Sn2Sr3O7 [Cmcm, no. 63], In_Sr defect (5-fold site), substituted fraction x = 1/6 / HSE06 / theoretical max. energy gap near EF 2.481 eV / theoretical HOMO-LUMO gap 0.000 eV
Ga4NPAs2 [P-4m2, no. 115] / GW (G0W0 from r2SCAN) / theoretical max. energy gap near EF 0.574 eV / theoretical HOMO-LUMO gap 0.574 eV
In4Te2SeS [R3m, no. 160] / HSE06+D3(BJ) / theoretical max. energy gap near EF 0.883 eV / theoretical HOMO-LUMO gap 0.883 eV
CdF2 [P4_2/mnm, no. 136], Zn_Cd defect, substituted fraction x = 1/8 / LDA / theoretical max. energy gap near EF 2.609 eV / theoretical HOMO-LUMO gap 2.609 eV [expt.: undoped CdF2 (cubic fluorite, Fm-3m): band gap 8.0 eV]